Computed values

r²SCAN+U predicts that MnFe<sub>2</sub>ReO<sub>6</sub> [R3] has a calculated least direct gap of 1.11 eV.
an optimally tuned hybrid (PBE-based) predicts that cubic cesium calcium chloride has a tuned share of exact exchange at short range of 49.4 % and a spread of the Wannier function that it's tuned on of 1.56 Å².